First-principles data

α-aluminium oxide (R-3c), H$_\text{i}$-V$_\text{O}$ associate, C2-symmetric defect with net charge +1
functional: r2SCAN
remark: the H fills the vacancy
mean H–Al distance (defect H to 2 Al neighbours): 1.907 Å
net integrated spin magnetization: 0 μ_B